First-principles data

## Pt5Ni3 (space group P4/mmm)
PBEsol results
ΔEf: -0.1 eV per atom

## 6R-TaS2, lead replacing tantalum (site 2 of 2), 1 of 8 replaced
rev-vdW-DF2 results
N(E) within ~0.4 eV of EF: 0.441 states/eV per atom